At the DFT (r2SCAN) level, the 13 non-hydroxyl O atoms (those within 4 Å of the defect) at interstitial H (charge +1; as a hydroxyl; nearest metals Ga at 2.5 Å, Ga at 2.6 Å, In at 2.6 Å, In at 2.7 Å and In at 2.7 Å) in amorphous InGaZnO4 (cooled at 3 K/ps) (remark: not checked against measurements; a learned potential made the glass; without the cell's charged background, about 0.2 eV higher per unit of positive charge) shows a mean initial-state O 1s binding-energy shift (relative to the same atoms without the defect) of 0.09 eV. According to PBEsol ΔSCF on r2SCAN+rVV10 geometries, a surface Al atom (bonded to 5 O, and to O of the adsorbate; 1.9 Å below the adsorbate-free surface's top heavy atom) beside intact adsorbed acetone on amorphous Al2O3 with 7.2 OH per nm² (coverage 0.90 per nm²) (remark: one small patch, and a learned potential made the glass; the surface is metastable, as it has a lower form) has a core-level Al 2p3/2 binding-energy shift (relative to the substrate's own line) of 0.65 eV. According to DFT (r2SCAN), the Si<sub>Ge</sub>-C<sub>Ge</sub> associate in diamond-cubic germanium (No. 227) (expt. lattice, Q = 0) (remark: such values missed their lab check; one k-point can split like atoms by about 0.3 eV) has an initial-state Ge 2p binding-energy shift from the perfect crystal (mean over 3 atoms 2.6 Å from the defect's centre) of 0.48 eV, an initial-state Ge 2p binding-energy shift from the perfect crystal (mean over 3 atoms 3.0 Å from the defect's centre) of 0.01 eV, an initial-state Ge 2p binding-energy shift from the perfect crystal (mean over 6 atoms 4.0 Å from the defect's centre) of 0.03 eV, an initial-state Ge 2p binding-energy shift from the perfect crystal (mean over 2 atoms 4.2 Å from the defect's centre) of -0.06 eV, an initial-state Ge 2p binding-energy shift from the perfect crystal (mean over 2 atoms 4.8 Å from the defect's centre) of 0.06 eV and an initial-state Ge 2p binding-energy shift from the perfect crystal (mean over 3 atoms 5.1 Å from the defect's centre) of 0.07 eV. According to ωB97X-D3(BJ), the activated complex through which Rh(CH<sub>2</sub>CHCH<sub>2</sub>)<sub>3</sub> and SiH<sub>2</sub>I<sub>2</sub> exchange ligands in the gas phase to form Rh(CH<sub>2</sub>CHCH<sub>2</sub>)<sub>2</sub>I and SiH<sub>2</sub>ICH<sub>2</sub>CHCH<sub>2</sub> (on the singlet surface) has a magnitude of the imaginary frequency of 45 cm-1 and a total Hirshfeld charge on the first reactant's atoms of 0.56 e. At the ωB97X-D3(BJ) level, gaseous Si(SiH3)⁻ (triplet, anion of: (silyl)silicon) shows a zero-point energy of 0.643 eV, a lowest harmonic wavenumber of 415 cm-1 and a highest harmonic wavenumber of 2080 cm-1. At the PBEsol on r2SCAN geometries level, a single Co atom inserted into an organosilicate glass network (SiCOH) with a 2:3 ratio of methyl groups to Si atoms (E<sub>F</sub> = E<sub>g</sub>/2 above the VBM) (remark: not checked against measurements; the glass is a bond-switching model; a higher charge may be more stable) shows a most stable charge state of 1 e. According to PBE0-D3(BJ)//ωB97X-D3(BJ), the gas-phase dissociative ionization e⁻ + CuCp(NCMe) → CuCp⁺ + MeCN + 2 e⁻ (NCMe: acetonitrile) (remark: not checked against measurements) has a thermochemical threshold energy at 0 K of 9.01 eV. At the r2SCAN+rVV10 on rescaled rev-vdW-DF2 geometries level, Al in place of one Pd atom in the top plane of the Pd(100) surface (remark: the same calculation in rev-vdW-DF2 missed its lab check on pure metals) shows a substitution energy (Al taken from solid Al, Pd returned to solid Pd) of -2.52 eV and a segregation energy (from the like site 3.9 Å deep, negative if this site is favored) of 0.38 eV.